- La8PSe4S3 (R-3m, no. 166): r2SCAN+rVV10 electrons per atom (filled shells, La 5d) 2.1, electrons per atom (filled shells, La 4f) 0.2, band centre from the Fermi level (filled shells, La 4f) -2.42 eV, electrons per atom (filled shells, P 3p) 3.7, band centre from the Fermi level (filled shells, P 3p) -2.85 eV, electrons per atom (filled shells, Se 4p) 4.5
- intermetallic Ti2Ir3Zn2 (C2/m, no. 12): DFT-r2SCAN computed band gap with spin-orbit coupling 0.00 eV
- Rb2TeSe4 (C2/m): r2SCAN+rVV10 volume 31.9 Å³ per atom
- intermetallic Ti4Nb3Mo4 (C2/m, no. 12): DFT-r2SCAN colour CIELAB (L*) 80, colour CIELAB (a*) 2, colour CIELAB (b*) 3, colour CIELAB (C*) 3
- palladium tin antimonide Pd2Sn8Sb (P1, no. 1): DFT-r2SCAN mean Bader basin volume (Pd) 20.8 Å³, mean Bader basin volume (Sn) 26.6 Å³, mean Bader basin volume (Sb) 32.8 Å³
- Ba2GaSiP (P21/m): r2SCAN+rVV10 bulk over shear modulus 2.03, longitudinal sound speed 3.64 km/s, transverse sound speed 1.98 km/s, mean sound speed 2.21 km/s, Debye temperature 208 K, minimum lattice thermal conductivity 0.42 W/(m K)
- zirconium niobium germanide ZrNbGe (P4/nmm, no. 129): DFT-r2SCAN permittivity at 633 nm (ε1) 3.0, permittivity at 633 nm (ε2) 19
- intermetallic SrIn8Bi6 (R-3, no. 148): r2SCAN+rVV10 states at Fermi level with spin-orbit coupling 0.46 per eV per atom
- intermetallic Ti6NbMn2 (C2/m, no. 12): DFT-r2SCAN unscreened plasma energy of free electrons 3.04 eV, least unscreened plasma energy over polarisations 2.03 eV, lowest plasmon 9.83 eV, sunlight absorbed by an opaque piece 40 %, daylight through a 10 nm film 16 %, width of hyperbolic range 0.00 eV
- yttrium chromium oxide Y2Cr2O7 (I41/a, no. 88): r2SCAN+U magnetisation 0.38 T
- rubidium copper chromium sulfide Rb2CuCrS4 (Fddd, no. 70): DFT-HSE06 computed band gap 0.95 eV
- intermetallic BaSr2Ag6 (P6/mmm, no. 191): DFT-r2SCAN formation energy -0.27 eV per atom
- sodium indium neptunium bromide NaIn2NpBr6 (R3, no. 146): r2SCAN+rVV10 effective density of valence states at 300 K 7.4e+20 per cm³, distance to the next valence band of its spin 0.11 eV, distance to the valence top of the other spin 1.09 eV
- magnesium hafnium zirconium nitride MgHfZr2N4 (P2/m, no. 10): DFT-r2SCAN nearest neighbours (Hf–N) 2.24 Å, nearest neighbours (Mg–N) 2.24 Å, nearest neighbours (Zr–N) 2.26 Å
- intermetallic Ca3Mg2Al4 (C2/m, no. 12): DFT-r2SCAN interband ε2 (3 eV) 15, interband ε2 (5 eV) 3.1
- intermetallic Sc2Rh3Sn (P-3m1, no. 164): DFT-r2SCAN states at the Fermi level 0.59 per eV per atom
- rubidium potassium bromide Rb3KBr4 (Pm-3m, no. 221): r2SCAN+rVV10 volume 39.0 Å³ per atom
- potassium thallium palladium bromide KTlPdBr6 (C2, no. 5): r2SCAN+rVV10 mean electron effective mass 0.76 electron masses
- intermetallic TiAu4 (I4/m, no. 87): DFT-r2SCAN net magnetic moment 0.00 μB per atom
- calcium palladium antimonide CaPd5Sb2 (Immm, no. 71): DFT-r2SCAN interband ε2 (0.5 eV) 70, interband ε2 (0.75 eV) 44, interband ε2 (1 eV) 32, interband ε2 (1.25 eV) 21, interband ε2 (1.5 eV) 18, interband ε2 (2 eV) 14
- intermetallic Y3Rh3Ga (Cmcm, no. 63): DFT-r2SCAN interband ε2 (3 eV) 14, interband ε2 (5 eV) 7.1
- intermetallic Y3IrIn (Fmmm, no. 69): DFT-r2SCAN net spin moment (with spin-orbit coupling) 0.18 μB per formula unit
- V3OF11 (P21): r2SCAN+U+rVV10 shifted to the HSE06 gap refractive index at 589 nm (along b) 1.75, refractive index at 589 nm (along a) 1.76, refractive index at 589 nm (perpendicular to the ab plane) 1.89
- intermetallic Ag3ZnAl2 (Imma, no. 74): DFT-r2SCAN resistivity times mean free path along worst axis 14.5 ×10⁻¹⁶ Ω m²